Computed values

[HSE06] F1 K1 Se2 Zr1 [P2₁/m, monoclinic]: theoretical widest gap near the Fermi level = 1.969 eV, theoretical gap between filled and empty levels = 1.969 eV
[PBEsol] As3 Ga5 N2 [C2, monoclinic], neutral vacancy on the Ga sublattice (VGa) (site 3 of 3), relative to the pure elements, supercell of 30 atoms: formation energy = 3.27 eV
[PBEsol] In1 Pt2 U2 [P4/mbm, tetragonal] (remark: not the ground state): density of states within about 0.2 eV of the Fermi level = 2.635 states/eV per atom, spin polarisation near the Fermi level = 67.52 %, largest spin moment on one atom = 1.536 μB
[PBEsol] Cu1 La2 Si2 [C2/m, monoclinic], (010) surface plane, slab thickness = 4.2 Å: work function = 2.66 eV
[r2SCAN-L] As3 Ga1 In3 N1 [P1, triclinic], Pb dopant on a Ga site (PbGa), 1 in every 4 substituted (remark: doubtful: it includes the strain energy of another functional's geometry): substitution energy = 1.21 eV
[PBEsol+DMFT] Ca1 Co5 [P6/mmm, hexagonal], Hf dopant on a Ca site (HfCa), 1 in every 6 substituted: largest lasting moment of a d shell in the paramagnet = 1.027 μB, largest instantaneous moment of a d shell = 1.641 μB
[HSE06+D3(BJ)] Hf1 Pt2 Se3 Te3 [Cm, monoclinic]: theoretical smallest direct gap = 0.873 eV
[HSE06] Cd1 Cu2 S4 Si1 [I-42m, tetragonal], (100) surface plane, slab thickness = 8.1 Å: electron affinity = 5.16 eV
[HSE06] CaYAsS [R3m]: elastic constant C33 = 112.8 GPa, elastic constant C44 = 49.49 GPa, Poisson's ratio (Hill average) = 0.216, longitudinal speed of sound in a polycrystal = 5.583 km/s, transverse speed of sound in a polycrystal = 3.359 km/s, elastic Debye temperature = 382.2 K
[PBEsol] Bi2 Na1 O6 Ru1 [P2₁/c, monoclinic], (001) surface plane, slab thickness = 12.0 Å (remark: not the ground state): density of states within about 0.2 eV of the Fermi level = 0.372 states/eV per atom, spin polarisation near the Fermi level = -1.49 %, largest spin moment on one atom = 1.421 μB
[HISS] Al6 Fe5 Ni1 [Cmmm, orthorhombic], (010) surface plane, slab thickness = 6.0 Å: theoretical band gap = 0.00 eV
[PBEsol+SOC] TaCo2In [Fm-3m], Sn substituting for In, 25% Sn: density of states within about 0.4 eV of the Fermi level = 0.609 states/eV per atom, net spin moment of the cell = 8.59 μB, largest spin moment on one atom = 1.067 μB, largest orbital moment on one atom, in size = 0.070 μB
[LDA] Co1 Fe1 Ga1 Rh1 [F-43m, cubic] (remark: doubtful: it includes the strain energy of another functional's geometry): formation energy = -0.23 eV/atom
[N12] Nb1 Si1 V1 [Pnma, orthorhombic], (001) surface plane, slab thickness = 11.8 Å: density of states within about 0.2 eV of the Fermi level = 0.680 states/eV per atom
[r²SCAN] C1 Hf2 Rh6 [Fm-3m, cubic], neutral H in an interstitial position (Hᵢ), relative to the pure elements, supercell of 36 atoms: formation energy = 0.35 eV
[PBEsol] Mn4GaAl5 [C2/m]: formation energy = -0.18 eV/atom
[HSE12s] BaAu2Ga2 [I4/mmm]: density of states within about 0.4 eV of the Fermi level = 0.460 states/eV per atom
[HSE06] calcium pyroniobate [Fd-3m, cubic], Cu dopant on a Nb site (CuNb), 1 in every 8 substituted: theoretical gap between filled and empty levels = 0.138 eV
[PBEsol] Hf3 Ni2 Ta1 [Fmm2, orthorhombic], neutral Ni on the Hf site (NiHf) (next to 7 Hf, 4 Ni and 4 Ta), relative to the pure elements, supercell of 36 atoms: formation energy = 0.20 eV
[r²SCAN] BaPtAuAs2 [P4/nmm]: lattice constant a = 4.619 Å, lattice constant c = 10.29 Å
[PBEsol] Co8 Fe1 Mn10 Ni1 [I4/mmm, tetragonal]: net magnetic moment = 1.99 μB/atom
[MS1] Cu5 Rh4 [I4/mmm, tetragonal], neutral vacancy on the Cu sublattice (VCu) (next to 4 Cu and 8 Rh), 27-atom cell, Rh-rich growth conditions (remark: doubtful: it includes the strain energy of another functional's geometry): formation energy = 1.66 eV
[r2SCAN+D3(BJ)] ZrRu3C [Pm-3m], Y substituting for Zr, 1 in 8: substitution energy = 0.35 eV
[r²SCAN] Ge5 Si8 Sn1 [Cm, monoclinic], neutral vacancy on the Ge sublattice (VGe) (next to 1 Ge, 1 Si and 2 Sn), relative to the pure elements, supercell of 42 atoms: formation energy = 1.90 eV
[PBEsol] FeAs, (001) film, about 9 Å thick, with P for the outermost As: density of states within about 0.2 eV of the Fermi level = 1.070 states/eV per atom, spin polarisation near the Fermi level = -58.88 %, largest spin moment on one atom = 1.576 μB
[r²SCAN] Cd1 Hg1 Mg2 Se4 [Cm, monoclinic]: bulk modulus = 50 GPa
[r²SCAN] Hf1 Ni6 Si6 [P6/mmm, hexagonal], (10-11) surface plane, slab thickness = 7.4 Å: work function = 4.90 eV
[r²SCAN] In6 N1 P5 [P3m1, trigonal], neutral N on the In site (NIn) (site 1 of 6), calculated in a cell of 36 atoms: mean outward shift of the defect site's first shell of neighbours = -0.431 Å, largest shift of a host atom = 0.543 Å
[r²SCAN] Mg1 Pd9 Ta2 [P4/mmm, tetragonal], neutral vacancy on the Ta sublattice (VTa), calculated in a cell of 24 atoms: mean outward shift of the defect site's first shell of neighbours = -0.003 Å, largest shift of a host atom = 0.157 Å
[PBEsol] In1 Nb12 Sb3 [Pmmm, orthorhombic], neutral In on the Nb site (InNb) (site 5 of 5), relative to the pure elements, supercell of 32 atoms: formation energy = 1.05 eV
[r²SCAN] Al4 Pt2 Ti1 [R-3m, rhombohedral]: volume = 15.8 Å³/atom
[r²SCAN] SnGe2Si13 [Cm]: lattice constant a = 12.89 Å, lattice constant b = 7.798 Å, lattice constant c = 9.332 Å